DFT results

Formula	Symmetry	System	Method	Remark	Result
rhombohedral GaSb3STe5	R3m	external pressure of 4 GPa	rVV10	-	density of states within about 0.2 eV of the Fermi level 0.162 states/eV per atom
Pb2MnO3	Immm	-	DFT (r2SCAN)	not the ground state	density of states within about 0.2 eV of the Fermi level 0.157 states/eV per atom; spin polarisation near the Fermi level 18.43 %; largest spin moment on one atom 3.237 μB
MoGeSi	F222	-	hybrid DFT (HSE06)	-	density of states within about 0.2 eV of the Fermi level 0.119 states/eV per atom
hexagonal Nd2PtPdP2	P-6m2	lattice fixed to that of La2PtPdP2	HSE12s	-	density of states within about 0.2 eV of the Fermi level 0.244 states/eV per atom; spin polarisation near the Fermi level 43.78 %; largest spin moment on one atom 3.057 μB
hexagonal Pd6GeSi2	P-6	-	hybrid DFT (HSE06)	-	density of states within about 0.2 eV of the Fermi level 0.167 states/eV per atom
orthorhombic AuBiOTe	Cmme	-	PBEsol+D3(BJ)	-	density of states within about 0.2 eV of the Fermi level 0.024 states/eV per atom
monoclinic NiAl3	C2/m	+2% [100] uniaxial strain	hybrid DFT (HSE06)	doubtful: it relaxed to a cell whose proportions differ from the given one's by over 8%	density of states within about 0.2 eV of the Fermi level 0.324 states/eV per atom; mean Fermi velocity 8.379 10⁵ m/s; energy relative to the unstrained cell 2.803 meV/atom; uniaxial stress, positive in tension 2.241 GPa
Cd2WMoN4	P-6m2	-	DFT (PBEsol)	-	density of states within about 0.2 eV of the Fermi level 0.127 states/eV per atom
tetragonal BaMgZnGa2	I-4m2	-	MS-B86bl	-	density of states within about 0.2 eV of the Fermi level 0.436 states/eV per atom
Zr2CuSn	P4/mmm	-	hybrid DFT (HSE06)	-	density of states within about 0.2 eV of the Fermi level 0.657 states/eV per atom; mean Fermi velocity 3.851 10⁵ m/s; shear modulus (Hill average) 39.73 GPa; Young's modulus (Hill average) 106.4 GPa; elastic constant C11 143.1 GPa; elastic constant C12 83.04 GPa
cubic TiTaWGa	F-43m	lattice fixed to that of TiTaWAl	rSCAN	doubtful: the average over energy may be far from the value at the Fermi level itself, and can even change the other way	density of states within about 0.2 eV of the Fermi level 0.373 states/eV per atom
trigonal Zn2LaS3	P-3m1	-	DFT (LDA)	-	density of states within about 0.2 eV of the Fermi level 0.305 states/eV per atom
cubic Ca3InO	Pm-3m	external pressure of 2 GPa	rMS-RPBEl	-	density of states within about 0.2 eV of the Fermi level 0.658 states/eV per atom
cubic ZrCu2Sn	Fm-3m	-	DFT (r2SCAN)	-	density of states within about 0.2 eV of the Fermi level 0.396 states/eV per atom; mean Fermi velocity 5.173 10⁵ m/s
tetragonal WPt2	I4/mmm	lattice fixed to that of TaPt2	hybrid DFT (HSE06)	-	density of states within about 0.2 eV of the Fermi level 0.271 states/eV per atom; mean Fermi velocity 2.994 10⁵ m/s
tetragonal Zr5TaSi4	P4/m	-	DFT (PBEsol)	-	density of states within about 0.2 eV of the Fermi level 0.623 states/eV per atom; shear modulus (Hill average) 103.0 GPa; Young's modulus (Hill average) 252.5 GPa; elastic constant C11 310.7 GPa; elastic constant C12 74.48 GPa; elastic constant C13 102.2 GPa
tetragonal NbCr7	I4/mmm	-	r2SCAN+rVV10	-	density of states within about 0.2 eV of the Fermi level 0.592 states/eV per atom
tetragonal LaPd4In2	I4/mmm	-	hybrid DFT (HSE06)	-	density of states within about 0.2 eV of the Fermi level 0.385 states/eV per atom
rhombohedral V2IrC	R3m	+0.5% [11-20] uniaxial strain	DFT (LDA)	-	density of states within about 0.2 eV of the Fermi level 0.628 states/eV per atom; mean Fermi velocity 2.972 10⁵ m/s
cubic Fe2GaGe	Fm-3m	-	hybrid DFT (HSE06)	-	density of states within about 0.2 eV of the Fermi level 0.260 states/eV per atom; mean Fermi velocity 7.518 10⁵ m/s; shear modulus (Hill average) 110.7 GPa; Young's modulus (Hill average) 284.7 GPa; elastic constant C11 394.0 GPa; elastic constant C12 134.8 GPa
CaRh2O6	P-31m	-	WC	-	density of states within about 0.2 eV of the Fermi level 0.856 states/eV per atom; spin polarisation near the Fermi level 35.34 %; largest spin moment on one atom 0.395 μB
Ba2CaScSb2	P-4m2	-	r2SCAN+SOC	-	density of states within about 0.2 eV of the Fermi level 1.283 states/eV per atom
Ru2O2IBr3	P1	on the lattice of Nb2O2IBr3	r2SCAN+rVV10	-	density of states within about 0.2 eV of the Fermi level 0.493 states/eV per atom
tetragonal Ti4WIr3	I4/mmm	-	DFT (r2SCAN)	-	density of states within about 0.2 eV of the Fermi level 0.514 states/eV per atom
tetragonal PdNiSn4	P4/mmm	-	hybrid DFT (HSE06)	-	density of states within about 0.2 eV of the Fermi level 0.346 states/eV per atom
rhombohedral ordered Sn0.5Ge2.5Pb2	R3m	-	hybrid DFT (HSE06)	-	density of states within about 0.2 eV of the Fermi level 0.086 states/eV per atom
orthorhombic SrCaAu2Zn	Imm2	-1% [001] uniaxial strain	r2SCAN-L	-	density of states within about 0.2 eV of the Fermi level 0.444 states/eV per atom
orthorhombic VIr	Cmcm	-	AM05	-	density of states within about 0.2 eV of the Fermi level 0.614 states/eV per atom
orthorhombic LaAg	Cmcm	-	BEEF-vdW	-	density of states within about 0.2 eV of the Fermi level 1.173 states/eV per atom; mean Fermi velocity 2.332 10⁵ m/s
rhombohedral Ge3C	R-3m	+1.6% equibiaxial strain in (0001)	DFT (LDA)	-	density of states within about 0.2 eV of the Fermi level 0.068 states/eV per atom; energy relative to the unstrained cell 5.221 meV/atom; mean in-plane stress, positive in tension 3.294 GPa
tetragonal Y3Ru2Ni	P4/mmm	-	TASK	doubtful	density of states within about 0.2 eV of the Fermi level 0.389 states/eV per atom
orthorhombic LaYRhNi	Amm2	-	DFT (PBEsol)	-	density of states within about 0.2 eV of the Fermi level 0.640 states/eV per atom; mean Fermi velocity 4.090 10⁵ m/s; shear modulus (Hill average) 20.84 GPa; Young's modulus (Hill average) 57.65 GPa; Drude plasma energy (mean over directions) 4.045 eV; resistivity times mean free path, ρλ (mean over directions) 13.90 10⁻¹⁶ Ω m²